| Compound | Space group | Case | Method | Remark | Result |
|---|---|---|---|---|---|
| H3O⁺-mediated Zn–S bond hydrolysis in Zn(OH)(H2O)2–SH (ZnS cluster model) in aqueous solution | - | 3 further explicit waters, etchant at 1 mol/L, hydrolysis | ωB97M-V/SMD//B3LYP-D4 | this method missed its lab check; the metal has fewer neighbors than in many solids, so may react far more easily than its film; the metal may hold too few waters; ωB97M-V's barriers on metals are below measured ones | gas-phase electronic contribution to ΔG‡ at 25 °C 43.3 kJ mol⁻¹; ΔΔG‡_solv (continuum model, 25 °C) 11.8 kJ mol⁻¹; vibrational zero-point term in the activation Gibbs energy at T = 25 °C -1.2 kJ mol⁻¹; thermal enthalpy component of the free energy barrier at 25 °C -1.1 kJ mol⁻¹; entropic barrier −TΔS‡ at 25 °C 2.8 kJ mol⁻¹ |
| amorphous ternary oxide containing indium and gallium in a mole ratio of 1 to 5 | - | O atom (bonded to 1 In and 2 Ga; to 1 In and 3 Ga without the defect; 3.66 Å from the defect) at interstitial H (charge -1; as H on metal; nearest metals Ga at 1.5 Å, Ga at 2.6 Å, Ga at 2.7 Å, In at 2.8 Å and Ga at 3.1 Å) | r2SCAN | such values missed their lab check; a learned potential made the glass; usually not the lowest form at this charge; includes a lasting rearrangement of the glass | NQCC C_Q for ¹⁷O 3.31 MHz; ηQ 0.87 |
| gaseous SiH2(PH3) | - | name: dihydrido(phosphine)silicon | ωB97M-V//ωB97X-D3(BJ) | - | Si 3p contribution to the orbital occupied by the extra electron in the fragmented anion 93 %; P 3p contribution to the orbital occupied by the extra electron in the fragmented anion 5 %; ⟨r²⟩^(1/2) of the extra electron's orbital in the dissociated anion 2.2 angstrom |
| V_O near the SiO2/Si(001) interface | - | 0.1 Å into the Si from interface 1, total charge 0, reaction: Si-Si + HF → Si-F + H-Si | HSE06 | one path at one site in one model; not checked against measurements | ΔE‡ (forward) 1.60 eV; ETS − EFS 2.00 eV; energy change of the reaction (products minus reactants) -0.41 eV |
| polar orthorhombic (Pca21) Hf0.5Zr0.5O2 with Sr on 3.12% of the cation sites and compensating vacancies on 1.56% of the O sites | - | (001) film at 0% biaxial strain, one quasi-random Zr16Hf15SrO63 cell, lowest unconstrained path found for polarization reversal in 32 formula units | r²SCAN+rVV10 | - | volume per cation at the transition state 33.88 Å3; computed band gap (at the transition state) 4.1 eV |
| amorphous mixed oxide of indium, gallium and zinc in the atomic proportions 4:1:1 | - | O atom (bonded to 2 In and 1 Ga; 3.33 Å from the defect) at an O vacancy holding two H (charge 0; as two H on metals; the missing O was bonded to 3 In; nearest metals In at 2.1 Å, In at 2.2 Å, In at 2.2 Å, In at 3.0 Å and In at 3.4 Å) | LAK on r²SCAN geometries | such values missed their lab check; a learned potential made the glass | NQCC C_Q for ¹⁷O 5.53 MHz |
| c-BN | - | defect pair of C incorporated on the B sublattice and H at an interstitial site, charge -2, C1 but nearly Cs symmetry, local vibrational mode: the highest of 3, mainly a stretch of C-H | PBEsol at r²SCAN's lattice | - | harmonic frequency ω 3332 cm-1 |
| Ir | Fm-3m | randomly placed Pt atoms on Ir sites, 25.0 per 100 lattice sites, atoms at rest, averaged over directions | r²SCAN + Kubo-Greenwood on PBEsol geometries | spin-orbit coupling, which is left out, would probably raise it | ρ0 13.4 μΩ cm; residual resistivity per unit defect concentration 0.54 μΩ cm per % of sites |
| gas-phase ion-pair formation e⁻ + CoCp(CO)(CNMe) → CoCp(CNMe)⁻ + CO⁺ + e⁻ | - | CNMe: methyl isocyanide | r²SCAN-D4//ωB97X-D3(BJ) | not checked against measurements; the double hybrid and the other functionals disagree | minimum energy thermochemically required for the reaction at 0 K 15.07 eV |
| amorphous mixed oxide of indium, gallium and zinc in the atomic proportions 10:1:1 | - | O atom (bonded to 4 In; 2.94 Å from the defect) at interstitial H (charge -1; as a hydroxyl; nearest metals Ga at 2.7 Å, Zn at 2.7 Å, In at 2.8 Å, In at 3.0 Å and In at 3.2 Å) | HSE06 on r²SCAN geometries | such values missed their lab check; a learned potential made the glass; it may ionize in a larger cell; metals trap two of the electrons, and in HSE06 such forms are almost never as stable as charge +1; includes a lasting rearrangement of the glass | NQCC C_Q for ¹⁷O 1.76 MHz |
| Ge in place of one Ti atom 2.8 Å below the Si/Ti-terminated C54-TiSi2(131) surface | - | axes a < b < c, Ge relaxes off the site | RPBE on rescaled rev-vdW-DF2 geometries | the same calculation in rev-vdW-DF2 missed its lab check on pure metals; metastable, as a structure with a displaced host atom lies lower | E_sub (Ge replacing Ti, solid Ge and Ti as references) 3.86 eV; energy of segregation from the corresponding site 4.6 Å deep to this site (negative if favorable) 0.01 eV |
| o-HfO2 | Pca21, #29 | Si incorporated on the Hf sublattice, charge -1, C1 symmetry | r2SCAN | - | average distance between the defect Si atom and 3 neighboring O atoms 1.694 angstrom; total magnetic moment (spin contribution) 1 μ_B |
| rutile GeO2 | P42/mnm, #136 | diffusion of the Sn_{Ge}-V_{Ge} complex, path: the lowest for long-range travel along one line, charge -4 | r2SCAN | a rival form or path lies close; not checked against measurements | diffusion barrier at -1.5% volume change under isotropic (hydrostatic) strain 2.984 eV; diffusion barrier at +1.5% volume change under isotropic (hydrostatic) strain 2.971 eV; migration energy at -2% biaxial strain in the (001) plane 2.918 eV; migration energy at +2% biaxial strain in the (001) plane 2.894 eV; Em under [100] uniaxial stress at -1% strain (most favourable orientation) 2.867 eV; Em under [100] uniaxial stress at +1% strain (most favourable orientation) 2.870 eV |
| bare Cu(111) | - | Ge atom (bonded to 4 O, and to Cu of the surface) of intact adsorbed Ge(OMe)4, coverage 1.14 per nm² | r²SCAN on r²SCAN+rVV10 geometries | at best metastable, as a reacted form is lower | ground-state Bader charge of Ge 1.69 e; Bader charge on Ge in the core-hole state, including the charge of the hole 1.79 e; Bader electron gain ΔN of the adsorbate in response to core ionization (overestimates the transferred charge) 0.79 |
| interstitial H near the Si4O5N2/Si(001) interface | - | 0.0 Å into the amorphous Si4O5N2 from interface 1, bonded to 1 Si at charge +1, bonded to 1 Si at charge -1 | TASK | one site in one model; includes a wider rearrangement of the stack; its rebonding leaves an atom further out short of a bond; not converged with the cell's size; the same calculation in HSE06 missed its lab check | effective correlation energy U (negative for negative-U behavior), charge state 0 0.29 eV |
| wurtzite AlN | P63mc, #186 | defect pair of C incorporated on the N sublattice and O incorporated on the N sublattice, charge -1, spin 1/2, about Cs symmetry, nucleus: Al with 4 N at 1.86 to 1.91 Å, 3.11 Å from the atom with the most spin, mean of 2 alike | DD-PBE0 on HSE06 geometries | this charge is never the stable one; the isotropic part lacks core polarization | ²⁷Al isotropic hyperfine coupling constant 27.9 MHz; ²⁷Al anisotropic hyperfine constant b (A∥ = a + 2b) 1.58 MHz |
| Ge–Ge bond scission in Ge(GeH3)3-GeH3 (Ge cluster model) by aqueous HF2⁻ in the presence of NH4⁺ | - | 3 further explicit waters, etchant at 1 mol/L, its parts already together, direct path with no adduct | r²SCAN-D4/SMD//B3LYP-D4 | this method missed its lab check; ωB97M-V's barriers for Ge and SiGe are far above those from measured etch rates | Δ‡G at 25 °C (greatest increase from the reactants or any preceding local minimum) 168.4 kJ mol⁻¹; log10 of the pseudo-first-order Eyring rate constant per bond in s⁻¹ at 25 °C and 1 mol/L preassociated etchant -16.7 |
| N2 on CO-precovered Ru(0001) (9.8 CO/nm²) | - | 1.02 nm² cell | RPBE//rev-vdW-DF2 | the same calculation in rev-vdW-DF2 missed its lab check on clean surfaces | chemisorption or physisorption energy (negative if bound) 0.17 eV; coverage-induced change in adsorption energy from the clean surface (positive if weaker) 0.48 eV |
| (111)-oriented polar orthorhombic ZrO2 (space group Pca2_1) between short-circuited (0001)-oriented ruthenium electrodes | - | 6 cation planes thick, hcp Ru strained to fit the film, abrupt single-domain model, polarization counted from cubic fluorite, with 1/2 O added for each outermost cation at its top interface | PBEsol on r²SCAN+rVV10 geometries | not checked against measurements; such voltages were far off in lab checks, mostly with the wrong sign | built-in potential at zero displacement field (top minus bottom electron barrier) 0.29 V |
| alpha-Al2O3 | R-3c | Zr on Al's site next to interstitial H, charge +1, spin 1/2, about C1 symmetry, nucleus: O with 4 Al at 1.88 to 2.00 Å and 1 H at 2.12 Å, 2.12 Å from the atom with the most spin | PBEsol on HSE06 geometries | this charge is never the stable one | isotropic hyperfine interaction with the oxygen-17 nucleus -15.6 MHz; ¹⁷O dipolar hyperfine coupling T (A∥ = a_iso + 2T) -6.38 MHz; e²qQ/h for ¹⁷O 2.04 MHz; local spin population from Voronoi analysis 0.037 electrons |
| amorphous ternary oxide containing indium and gallium in a mole ratio of 3 to 1 | - | O atom (bonded to 2 In and 1 Ga; to 1 In and 2 Ga without the defect; 2.52 Å from the defect) at interstitial H (charge -1; as H on metal; nearest metals Ga at 1.6 Å, In at 2.3 Å, In at 3.0 Å, Ga at 3.4 Å and In at 3.5 Å) | r2SCAN | not checked against measurements; a learned potential made the glass; usually not the lowest form at this charge; includes a lasting rearrangement of the glass; without the cell's charged background, about 0.2 eV higher per unit of positive charge; with the core hole its sign may differ | O 1s binding energy shift in the initial-state approximation, relative to the O mean in the pristine film -0.25 eV; change in the atom's initial-state O 1s binding energy on introducing the defect -0.39 eV |
| Rh | Fm-3m, #225 | Al_Rh-H_i pair, 108-site supercell, 2.12 Å apart, sharing 4 host neighbours, H beside 5 Rh | r2SCAN | - | V_rel(pair) − ΣV_rel(isolated defects) 0.0 Å3; max. displacement of a matrix atom 0.06 angstrom; Bader charge on Al 2.08 e; shortest Al-Rh interatomic distance 2.64 angstrom; off-center displacement of Al 0.07 angstrom; Bader charge on H -0.14 e |
| first intermediate in the cleavage of the Si–Ge bond of the SiGe cluster model Si(GeH3)(OH)2-GeH3 by HF in aqueous solution | - | 6 further explicit waters, etchant at 1 mol/L, associative path; at this point: adduct | ωB97M-V/SMD//B3LYP-D4 | - | Si-Ge Wiberg bond order (bond to the leaving group) 0.76; IAO net charge q(Si) of the central atom 1.28 e; IAO-derived partial atomic charge on the Ge being displaced 0.01 e; bond order (Wiberg) of the new Si–F linkage 0.39 |
| GaP | F-43m, #216 | primary knock-on gallium atom, bonded to 4 P, 144-atom cell at 0 K, kicked along [0.34 0.92 -1], 49° from pointing at a bonded neighbour, on a line that passes 1.0 Å from the Ga atom 3.7 Å ahead, one trajectory after a recoil of 11.9 eV | r²SCAN molecular dynamics | - | PE at 6.95 fs, referenced to the perfect lattice 0.68 eV; PE at 8.97 fs, referenced to the perfect lattice 1.04 eV; PE at 13.13 fs, referenced to the perfect lattice 1.81 eV; PE at 17.47 fs, referenced to the perfect lattice 2.42 eV; PE at 26.79 fs, referenced to the perfect lattice 3.30 eV; PE at 39.83 fs, referenced to the perfect lattice 5.34 eV |